Calculated properties

Formula, Symmetry, Case, Functional, Result
Al4SbAs3, P-43m, electrons, HSE06+SOC, "(PF/τ)_max (900 K, abs(S) ≥ 100 μV/K) 9.0 ×10¹⁰ W/(m K² s)"
colquiriite-type LiCaGaF₆, -, evaluated at temperature T = 300 K, r²SCAN, median free path ℓ of the phonons that carry heat 20 nm; median group velocity of heat-carrying phonons 2.9 km/s; median lifetime of heat-carrying phonons 6.3 ps